## m-Hf0.5Zr0.5O2 (100) slab in vacuum (P21/c, 6 cation layers), alternating Hf and Zr planes, 2 NH3 adsorbed per 27 Å² cell on each surface
HSE06 on r²SCAN+rVV10 geometries results
remark: not checked against measurements; sensitive to the arrangement of H
magnitude of the difference between its faces' vacuum levels: 0.01 eV
change in ionisation energy from the bare film (from the bulk band edge, mean of both faces): -3.47 eV